Simulation summary

With r2SCAN+rVV10, we obtain for an antipolar Pbca Hf$_{0.5}$Zr$_{0.5}$O$_{2}$ (001) slab in vacuum (6 cation layers) (indexed on a 10.0 × 5.2 × 5.1 Å cell, Hf and Zr in alternate planes, bare, doped with 2 N for O and 1 O vacancy per 53 Å² cell, dopants in the outermost cation layer) (remark: not checked against measurements; includes a lasting rearrangement of the host) a mean cation coordination number of N of 4, a mean N bond distance of 2.145 angstrom, an average atoms-in-molecules (AIM) charge on nitrogen of -1.69 e, a N–N nearest-neighbour separation of 5.09 angstrom, a distance from the O vacancy to the nearest N atom of 2.06 angstrom and an average change in the vectors between bonded atoms far from any dopant of 0.02 angstrom.